formula & space group & system & functional & remark & result \\
\hline
Sb₄Bi₃Br₃ & C2/m & under 1 GPa pressure & DFT-PBEsol & doubtful & density of states within about 0.2 eV of the Fermi level 0.459 states/eV per atom \\
GeSi₃C₃Sn & Pm & - & PET-MAD-S 1.6 (machine-learned potential) & - & energy of formation 0.4 eV/atom \\
Bi₆S₂Se₃Te₄ & Cm & - & PBE+D3 & - & calculated smallest direct gap 0.208 eV \\
Li3Au5 & P3m1 & - & DFT-PBE & - & density of states within about 0.2 eV of the Fermi level 0.329 states/eV per atom \\
NiRu & P4/mmm & - & WC & - & volume 12 Å³/atom \\
trirutile MgTa₂O₆ & - & under 12 GPa pressure & revPBE & - & hole mass (harmonic mean over directions) 1.808 m_e \\
Ca₃Hg₂ & P4/mbm & - & AM05 & - & volume 28 Å³/atom \\
CoPt₂Cu & R3m & - & EAM (force field) & without LO-TO splitting & top optical phonon 266 cm-1 \\
Ga₆P₅As & P4̄m2 & +1% uniaxial deformation along [100] & DFT-PBEsol & - & mean electron mass 0.32 m_e \\
Mo₃TiS₅Se₃ & P3m1 & - & optB88-vdW & - & density of states within about 0.4 eV of the Fermi level 0.491 states/eV per atom \\
chalcopyrite CdSiAs2 & I-42d & +3% biaxial strain in the (001) plane & WC & - & energy relative to the unstrained cell 10.19 meV/atom; mean in-plane stress, positive in tension 2.216 GPa \\
Ti₆GaPb & P6̄m2 & +2% uniaxial deformation along [112̄0] & DFT (r2SCAN) & - & volume 17 Å³/atom \\
SrPbZrTiO6 & F-43m & +3.6% biaxial strain in the (001) plane & PET-OMat-S+D3(BJ) (machine-learned potential) & - & energy relative to the unstrained cell 33.28 meV/atom; mean in-plane stress, positive in tension 10.44 GPa \\
SnGeSi₂O₈ & P2/m & - & DFT (r2SCAN) & - & calculated smallest direct gap 2.846 eV \\
MgZn₃S₄ & Pmm2 & - & DFT-PBE & - & volume 21 Å³/atom \\
Cu2CoF4 & P4122 & - & DFT (r2SCAN) & - & net moment 0.0 μB/atom \\
Al₃As₂Sb & Imm2 & - & rev-vdW-DF2 & - & mean electron mass 0.34 m_e \\
RuCoNi2 & Cc & - & DFT (r2SCAN) & - & net moment 1.0 μB/atom \\
K₂PdF₄ & I4/mmm & - & DFT-PBE & - & energy of formation -2.1 eV/atom \\
Ti₂Mo₂Ge₃Si₅ & Amm2 & - & DFT-PBEsol & - & volume 14 Å³/atom \\
Cd5S3Se2 & Cm & +1.5% biaxial strain in the (001) plane & DFT-PBE & - & lattice constant a 14.37 Å; lattice constant b 4.330 Å; lattice constant c 10.42 Å; density 4.884 g/cm³; mean distance to the nearest neighbour 2.598 Å; shortest distance from Cd to its first shell of neighbours 2.577 Å \\
SnTe & Fm3̄m & with the lattice vectors of GeTe & DFT-PBEsol & - & mean distance to the nearest neighbour 2.948 Å; mean distance from the Sn site to its 6 nearest neighbours 2.948 Å \\
WMo3Ru12 & Pmm2 & - & PET-OMat-S (machine-learned potential) & without LO-TO splitting & top optical phonon 214 cm-1 \\
BaY2Zr & P-6m2 & - & PET-MAD-S 1.6 (machine-learned potential) & - & lowest optical phonon at the zone centre (negative if imaginary) 25.09 cm⁻¹ \\